HfTi4N5 (I4/m) by r2SCAN => calculated density 7.32 g/cc, decomposition energy ΔEd (compound minus competing phases) 24 meV atom⁻¹, cohesive energy Ec 6.82 eV atom⁻¹, density of states at the Fermi level 0.43 per eV per atom
Zr2ZnN (13-2) (No. 12) by LDA => surface energy γ 1.64 J m-2
Cs2SbOF5 (Cm), (010) surface by r²SCAN+rVV10 => surface energy γ 0.40 J m-2
BaLuGaO4 (Pnma) by r²SCAN+U ΔSCF, scaled to measurement => estimated energy of the first Ce³⁺ 4f–5d absorption band 2.68 eV